Calculated properties

With GGA-PBEsol, we obtain for the (010) surface of ScGaN2 [C2/m] (7.7 Å film) (remark: doubtful: the cell's symmetry or starting geometry may have kept it from a lower structure) an electron affinity χ of 3.8 eV.
With rev-vdW-DF2, we obtain for a sheet of ZrS3 [P21/m] (2 layers) an electron affinity χ of 5.1 eV.
Calculations on the (100) surface plane of Li2MgTiO4 (lithium magnesium titanium oxide) [I-4m2] (8.1-Å-thick slab) with r2SCAN+D3(BJ)-ATM yield an electron affinity χ of 2.5 eV.
With GGA-PBEsol, we obtain for the (001) surface plane of CoPSe [Pbca] (16.6-Å-thick slab) an electron affinity χ of 4.6 eV.
Calculations on the (001) surface plane of LuMoO4Cl [P-1] (13.0-Å-thick slab) with HISS+SOC yield an electron affinity χ of 5.2 eV.
Calculations on a freestanding sheet of In2Ga2S3Se [Cm] (1-layer slab) with r2SCAN+D3(BJ) (remark: doubtful) yield an electron affinity χ of 4.1 eV.
With MS-PBEl, we obtain for the (010) surface plane of LiSnBr3 (lithium tin bromide) [P21/m] (8.6-Å-thick slab) an electron affinity χ of 2.9 eV.
With sX-LDA, we obtain for the (11-20) surface plane of GeHfO3 [R3m] (11.5-Å-thick slab) an electron affinity χ of 2.7 eV.